{"formula": "Sr₂Mg₃GaSn₄", "sg": "P4̄m2, #115", "case": "neutral Ga-on-Sn antisite defect (Ga_{Sn}) (site 2 of 3), supercell of 30 atoms", "xc": "DFT-r2SCAN", "remark": "doubtful", "DOS near EF (about ±0.4 eV) [states/eV per atom]": 0.271}
{"formula": "Zr₂CuS₄", "sg": "I4₁/amd, #141", "case": "substitutional Au impurity at the Cu site (Au_{Cu}), 1 of 4 replaced", "xc": "WC", "DOS near EF (about ±0.4 eV) [states/eV per atom]": 0.386}
{"formula": "Pd₁₄CuBi", "sg": "Amm2, #38", "case": "neutral vacancy on the Pd sublattice (V_{Pd}) (site 5 of 7), supercell of 32 atoms", "xc": "DFT-PBEsol", "DOS near EF (about ±0.4 eV) [states/eV per atom]": 1.322}
{"formula": "In₅S₇", "sg": "C2/m, #12", "xc": "rMGGAC", "DOS near EF (about ±0.4 eV) [states/eV per atom]": 0.177}
{"formula": "LaRu₂GeN", "sg": "Cmcm, #63", "case": "neutral vacancy on the Ru sublattice (V_{Ru}), supercell of 30 atoms", "xc": "DFT-r2SCAN", "DOS near EF (about ±0.4 eV) [states/eV per atom]": 0.527}
{"formula": "Ti₇Al", "sg": "Fm3̄m, #225", "case": "neutral Al-on-Ti antisite defect (Al_{Ti}) (next to 2 Al and 10 Ti), supercell of 32 atoms", "xc": "optB88-vdW", "DOS near EF (about ±0.4 eV) [states/eV per atom]": 1.476}
{"formula": "IrO₂", "sg": "Pa3̄, #205", "case": "substitutional C impurity at the O site (C_{O}), 1 of 16 replaced", "xc": "DFT-HSE06", "DOS near EF (about ±0.4 eV) [states/eV per atom]": 0.457}
{"formula": "TiCrAlC", "sg": "P6̄m2, #187", "case": "neutral Al-on-Cr antisite defect (Al_{Cr}), supercell of 32 atoms", "xc": "DFT-PBEsol", "DOS near EF (about ±0.4 eV) [states/eV per atom]": 0.622, "spin polarization ratio near the Fermi energy [%]": 2.38, "net μ_spin per cell [Bohr magnetons]": 1.74, "maximum spin magnetic moment on a single atom [Bohr magnetons]": 0.439}